When the reaction SnH3* + H* → SnH2* + H2(g) (elimination from an adsorbed fragment; the group's H leaves with the other site's H) at neighbouring atoms of two dimers in one row (Ge-SnH3 and Ge-H) on otherwise H-saturated Si(001)(2×1) (2.36 nm² surface cell) is calculated with r2SCAN+rVV10, the d(H–H) at the TS (bond formed) is 0.78 Å, the d(Sn–H) at the TS (bond cleaved) is 2.56 Å, the d(Ge–H) at the TS (bond cleaved) is 2.27 Å and the minimum possible magnitude of the imaginary frequency at the saddle point is 69 1/cm.
We ran r2SCAN+rVV10 on the reaction H* + H* → H2(g) (recombinative desorption) at an atom of a step's edge and a top atom bonded to it (C-H and Si-H) on stepped H-terminated 4H-SiC(0001) surface with bilayer-high steps (2.62 nm² surface cell) and found that its d(H–H) at the TS (bond formed) is 0.93 Å, its d(C–H) at the TS (bond cleaved) is 1.76 Å, its d(Si–H) at the TS (bond cleaved) is 1.75 Å and its minimum possible magnitude of the imaginary frequency at the saddle point is 989 1/cm.
When the reaction H* + H* → H2(g) (recombinative desorption) at neighbouring atoms of two dimers in one row (Si-H and Si-H) on Si₀.₂₅Ge₀.₇₅(001) 2×1 surface under H coverage (2.51 nm² surface cell) is calculated with r2SCAN+rVV10 (remark: one random arrangement of the alloy), the d(H–H) at the TS (bond formed) is 0.81 Å, the transition-state interatomic distance of the Si–H bond broken in the reaction, smaller of two values is 2.25 Å, the R(Si-H) in the transition-state geometry, longer of the two bonds broken is 2.25 Å and the minimum possible magnitude of the imaginary frequency at the saddle point is 347 1/cm.
When the reaction O-SiH(NMe2)2* + H → O-SiH(NMe2)(NMeCH2)* + H2 (hydrogen abstraction by a radical; following O-H* + SiH(NMe2)3 → O-SiH(NMe2)2* + HNMe2; the grafted Si is bonded to one O of the surface) on hydroxylated α-cristobalite SiO₂(101) with 4.9 single silanols per nm² (1.63 nm² surface cell) is calculated with r2SCAN+rVV10, the d(H–H) at the TS (bond formed) is 1.02 Å, the d(C–H) at the TS (bond cleaved) is 1.28 Å and the minimum possible magnitude of the imaginary frequency at the saddle point is 1058 1/cm.
We ran r2SCAN+rVV10 on the reaction H2 → H* + H* on pristine TiC(100) (1.21 nm² supercell) and found that its transition-state distance of the cleaved H-H bond is 1.22 Å, its lower bound on the saddle-point imaginary frequency is 854 1/cm and its ZPE correction to the transition-state energy, relative to the separated reactants is 0.05 eV.
When the reaction O-H* + B2H6 → O-B2H5* + H2 on amorphous Al₂O₃ with 7.2 OH/nm² (1.11 nm² supercell) is calculated with r2SCAN+rVV10 (remark: one patch of a glass that a learned potential made; other bonds change too; the slab has a lower form), the H-H separation at the saddle point (bond formed in the reaction) is 0.79 Å, the B–O separation at the saddle point for the bond that forms is 1.35 Å, the dTS(O–H) of the bond cleaved in the reaction is 1.76 Å, the dTS(B–H) of the bond cleaved in the reaction is 1.67 Å, the lower bound on the saddle-point imaginary frequency is 175 1/cm and the ZPE correction to the transition-state energy, relative to the separated reactants is -0.11 eV.
When the reaction SiH3* + H* → SiH2* + H2(g) (elimination from an adsorbed fragment; the group's H leaves with the other site's H) at two neighbouring rebonded atoms at a step's foot (Si-SiH3 and Si-H) on Si(001)-(2×1):H surface with SB steps of the rebonded type, bare only at the reaction site (4.73 nm² surface cell) is calculated with r2SCAN+rVV10, the d(H–H) at the TS (bond formed) is 0.97 Å, the transition-state interatomic distance of the Si–H bond broken in the reaction, smaller of two values is 1.72 Å, the R(Si-H) in the transition-state geometry, longer of the two bonds broken is 2.10 Å and the minimum possible magnitude of the imaginary frequency at the saddle point is 1222 1/cm.
When the reaction H2 → H* + H* (on the surface's metal atoms) on (0001)-oriented Ru with a (2×2) superstructure of hcp-bound O (one O per four surface Ru atoms) (1.01 nm² supercell) is calculated with r2SCAN+rVV10, the transition-state distance of the cleaved H-H bond is 1.23 Å, the lower bound on the saddle-point imaginary frequency is 755 1/cm and the ZPE correction to the transition-state energy, relative to the separated reactants is 0.03 eV.
We ran r2SCAN+rVV10 on the reaction H* + H* → H2(g) (recombinative desorption) at neighbouring atoms of two dimers in one row (Si-H and Si-H) on H-terminated Si(001)-(2×1) with one subsurface Sb atom directly below the reaction site (2.36 nm² surface cell) (remark: its electronic state is in doubt) and found that its d(H–H) at the TS (bond formed) is 0.92 Å, its transition-state interatomic distance of the Si–H bond broken in the reaction, smaller of two values is 1.86 Å, its R(Si-H) in the transition-state geometry, longer of the two bonds broken is 1.87 Å and its minimum possible magnitude of the imaginary frequency at the saddle point is 449 1/cm.
When the reaction H(g) + H* → H2(g) (abstraction by a radical) at a surface N adatom on H-passivated InN(0001) (2×2) surface with N adatoms (1.30 nm² surface cell) is calculated with r2SCAN+rVV10, the d(H–H) at the TS (bond formed) is 0.85 Å, the d(N–H) at the TS (bond cleaved) is 1.39 Å and the minimum possible magnitude of the imaginary frequency at the saddle point is 788 1/cm.
When the reaction SiH3* + H* → SiH2* + H2(g) (elimination from an adsorbed fragment; the group's H leaves with the other site's H) at two bonded surface atoms (Ga-H and N-SiH3) on otherwise clean (101̄0)-oriented GaN surface (1.32 nm² surface cell) is calculated with r2SCAN+rVV10, the d(H–H) at the TS (bond formed) is 0.80 Å, the d(Si–H) at the TS (bond cleaved) is 2.33 Å, the d(Ga–H) at the TS (bond cleaved) is 2.04 Å and the minimum possible magnitude of the imaginary frequency at the saddle point is 234 1/cm.
When the reaction H* + H* → H2(g) (recombinative desorption; both atoms leave one Ge atom) with both atoms from the first of two neighbouring top atoms that aren't dimerised (GeH-H and SnH-H) on hydrogen-covered germanium (001) 2×1 surface (2.56 nm² surface cell) is calculated with r2SCAN+rVV10, the d(H–H) at the TS (bond formed) is 1.23 Å, the transition-state interatomic distance of the Ge–H bond broken in the reaction, smaller of two values is 1.60 Å, the R(Ge-H) in the transition-state geometry, longer of the two bonds broken is 1.71 Å and the minimum possible magnitude of the imaginary frequency at the saddle point is 1142 1/cm.